Simulation summary

## clean W(110), reaction [C4H9S]* + WF6 → F* + [C4H9S]WF5* at a full inhibitor layer of butanethiol (bound by BuSH → C4H9S* + ½ H2; 6.1 per nm²), 1.48 nm² cell, gas at 10 Pa
transition-state theory on rev-vdW-DF2//r²SCAN+rVV10 results
remark: not checked against measurements; a higher saddle may lie on the way; an inhibitor lifts off the surface, over an unknown barrier; from a constrained structure, not a true saddle; includes a rearrangement of the surface; the top may be a constrained point on the way into the layer; with estimated vibrations
log10 of the back-reaction rate constant in s⁻¹ at 400 °C: 6.4

## TiN (100), bare, reaction [C3H7O]* + MoO2Cl2 → Cl* + [C3H7O]MoO2Cl at a full inhibitor layer of isopropanol (bound by iPrOH → C3H7O* + ½ H2; 5.0 per nm²), 1.78 nm² cell, gas at 10 Pa
transition-state theory on r²SCAN+rVV10 results
remark: not checked against measurements; from a constrained structure, not a true saddle; in the adsorbed product the ligand only bridges to the surface; the products lie above the transition state; the top may be a constrained point on the way into the layer; with estimated vibrations
log10 of the back-reaction rate constant in s⁻¹ at 400 °C: 11.5

## bare Ru(0001), reaction Ni(dmap)2 → C10H23N2NiO2* + H* (by C-H scission; Ni(dmap)2 = bis(1-dimethylamino-2-propoxo)nickel), 1.57 nm² cell, gas at 10 Pa
transition-state theory on r²SCAN+rVV10 results
remark: this method missed its lab check on sticking probabilities; with estimated vibrations
log10 of the back-reaction rate constant in s⁻¹ at 250 °C: 2.4
base-10 logarithm of the reactive sticking coefficient, 250 °C: 0.0

## bare Mo(110), reaction C2H5S* → C2H5* + S* at a full inhibitor layer of diethyl disulfide (bound by Et2S2 → 2 C2H5S*; 2.6 per nm²), 1.54 nm² cell
transition-state theory on rev-vdW-DF2//r²SCAN+rVV10 results
remark: r2SCAN+rVV10 missed its lab check on layers' densities and losses; the products may lie far above their lowest places; with estimated vibrations
log10 of the back-reaction rate constant in s⁻¹ at 250 °C: 2.7

## wurtzite CoO(0001) with 5.7 bridging OH per nm² (a model of native cobalt oxide), reaction [C4H9O3P]H* + MoCl5 → [C4H9O3P]MoCl4* + HCl at a full inhibitor layer of butylphosphonic acid (bound by BuPO3H2 → PC4H10O3* + H*; 2.8 per nm²), 1.40 nm² cell, gas at 10 Pa
transition-state theory on optB88-vdW//r²SCAN+rVV10 results
remark: not checked against measurements; a chelated product may be lower; an unconfirmed saddle; its electronic state is in doubt; this method nearly closes the oxide's gap; with estimated vibrations
log10 of the back-reaction rate constant in s⁻¹ at 400 °C: 12.8

## clean Cu(111), reaction RuO4 → RuO3* + O* at a full inhibitor layer of butanethiol (bound by BuSH → C4H9S* + ½ H2; 6.1 per nm²), 1.48 nm² cell, gas at 10 Pa
transition-state theory on rev-vdW-DF2//r²SCAN+rVV10 results
remark: not checked against measurements; from a constrained structure, not a true saddle; includes a rearrangement of the surface; the inhibitors move aside, over an unknown barrier; the top may be a constrained point on the way into the layer; the top of the way in, as none of the reaction's own was located; with estimated vibrations
log10 of the back-reaction rate constant in s⁻¹ at 250 °C: -5.6

## alpha-cristobalite SiO$_2$(101) with 4.9 surface NH$_2$ sites/nm², reaction N-H* + MoOCl4 → N-MoOCl3* + HCl, 1.63 nm² cell, gas at 10 Pa
transition-state theory on HSE06-D3(BJ)//r²SCAN+rVV10 results
remark: r2SCAN+rVV10 missed its lab check on sticking probabilities; the adsorbed by-product has given its proton to another atom; the slab has a lower form; the surface is metastable, as it has a lower form
log10 of the back-reaction rate constant in s⁻¹ at 250 °C: 3.3

## silicon (100)-(2×1) surface in which every dimer carries one NH$_2$ group and one hydrogen atom (NH$_2$ always on the same side of the row), reaction N-H* + MoO2Cl2 → N-MoO2Cl* + HCl, 1.18 nm² cell, gas at 10 Pa
transition-state theory on HSE06-D3(BJ)//r²SCAN+rVV10 results
remark: r2SCAN+rVV10 missed its lab check on sticking probabilities; the adsorbed by-product has given its proton to another atom
log10 of the back-reaction rate constant in s⁻¹ at 250 °C: 9.9